Formula, System, Functional, Remark, Result
"2-atom Sn cluster on bare C54 TiSi2, (001) face", "lowest form found, unreacted with the surface", DFT-PBEsol, "the same calculation in r2SCAN+rVV10 missed its lab check; the thin slab distorts; the surface is metastable, as it has a lower form", binding energy per atom against isolated adatoms (positive if bound) -0.02 eV; energy to detach one atom as an isolated adatom -0.04 eV
a 5-atom Fe cluster on Cu(111), "lowest form found, unreacted with the surface", RPBE, the same calculation in r2SCAN+rVV10 missed its lab check, binding energy per atom against isolated adatoms (positive if bound) 0.80 eV; energy to detach one atom as an isolated adatom 1.11 eV; energy per atom relative to the bulk metal 1.11 eV; binding energy per atom against free atoms (positive if bound) 3.16 eV; energy to split into adsorbed clusters of 3 and 2 atoms 1.52 eV